First-principles data

r2SCAN+D3(BJ) gives Mo3TaS8 (P-6m2, No. 187) (-1.5% biaxial strain parallel to (0001)) a density of states within about 0.4 eV of the Fermi energy of 0.164 states/eV per atom, a strain energy of 7.506 meV per atom and an average in-plane stress (σ_xx + σ_yy)/2 (tensile > 0) of -4.531 GPa. DFT-PBEsol gives YRbS2 (R-3m, No. 166) (remark: without LO-TO splitting) a highest phonon wavenumber at q = 0 (without LO–TO splitting) of 269 cm⁻¹. DFT-PBEsol predicts that CrB-type CaSi (at 8 GPa) has a lowest optical phonon frequency at Γ (imaginary shown as negative) of 173.1 cm⁻¹. DFT-PBEsol predicts that In2Sc3Y2N7 (R3m, No. 160) (-0.5% biaxial strain parallel to (0001)) has a calculated direct band gap of 1.296 eV. PET-OMat-S (machine-learned potential) gives ordered HgS0.875Se0.125 (P3m1, No. 156) a volume of 27.5 Å^3/atom. PET-OMAD-S (machine-learned potential) predicts that YPdGa2 (Cmmm) has an enthalpy of formation of -0.77 eV/atom. DFT-PBEsol predicts that HfZrGe2O8 (C2/m) (remark: doubtful) has a directionally averaged hole effective mass (harmonic mean) of 2.018 m_0. DFT-PBE predicts that Ta2Fe4O9 (P-3c1, No. 165) (-0.75% biaxial strain parallel to (0001)) has a volume of 11.2 Å^3/atom. DFT-PBE gives ordered Mg0.5Zn0.5O (R-3m, No. 166) (under uniaxial strain of +1.5% in the [0001] direction) a lowest optical phonon frequency at Γ (imaginary shown as negative) of 143.4 cm⁻¹ and an ε_∞ (isotropic average) of 4.090. HSEsol gives a sheet of GeSb2Se4 (remark: doubtful) a valence band maximum below the vacuum level of 5.11 eV. DFT-PBEsol predicts that Ga2Sr (P6/mmm, No. 191) (lattice fixed to that of CaGa2) has a total DOS at the Fermi energy of 0.475 states/eV per atom and a mean Fermi velocity ⟨v_F⟩ of 6.421 10⁵ m/s. BLYP predicts that an isolated sheet of ReW2S6 has a density of states within about 0.2 eV of the Fermi energy of 0.388 states/eV per atom. DFT-PBE predicts that Pb2Co2RuMn (P-3m1, No. 164) (uniaxial [1-100] strain of +1.5%, laterally clamped) has a density of states within about 0.2 eV of the Fermi energy of 0.614 states/eV per atom, a spin polarisation near the Fermi level of 10.90 %, a max. atomic spin moment m_s of 3.505 μ_B, a strain energy of 2.282 meV per atom and a uniaxial stress (tension positive) of 2.923 GPa. DFT (r2SCAN) gives RbSbRu2O6 (P4/mmm, No. 123) a calculated band gap E_g of 0.00 eV. DFT-PBE predicts that ordered PtS1.25Se0.75 (Pm, No. 6) (remark: doubtful: it includes the strain energy of another functional's geometry) has an enthalpy of formation of -0.35 eV/atom. revPBE+SOC predicts that GaScYN3 (P3m1, No. 156) (-1.2% biaxial strain parallel to (0001)) has a calculated direct band gap of 1.760 eV. DFT-PBEsol predicts that In4GaAlSb6 (Cm) has a theoretical density of 5.449 g/cm3, an average nearest-neighbor distance of 2.746 Å, a unit-cell parameter a of 19.68 Å, a lattice parameter b of 4.524 Å, a unit-cell parameter c of 9.048 Å and a lattice parameter β (conventional cell) of 103.3 deg. DFT-PBE predicts that YLaO3 (P3m1, No. 156) (remark: without LO-TO splitting) has a highest phonon wavenumber at q = 0 (without LO–TO splitting) of 479 cm⁻¹. PET-OMAD-S (machine-learned potential) gives WZn6O8 (Fm-3m, No. 225) (at 6 GPa) a volume of 10.3 Å^3/atom. MS2 gives SnCuS2 (P4mm) (remark: doubtful: it includes the strain energy of another functional's geometry) an enthalpy of formation of -0.14 eV/atom. PET-MAD-S 1.6 (machine-learned potential) gives AgLiTa2S6 (Cmmm) an enthalpy of formation of -0.81 eV/atom. r2SCAN+D3(BJ) predicts that orthorhombic CuSe has a calculated band gap E_g of 0.00 eV. DFT-PBE predicts that an isolated sheet of SnSe (remark: doubtful) has an electron effective mass m* of 0.13 m_0. rVV10 predicts that SnGe7S8 (Cm) (on the lattice of SnGe7Se8) has an average nearest-neighbor distance of 2.483 Å and an average distance from the S site to its 3 nearest neighbors of 2.552 Å.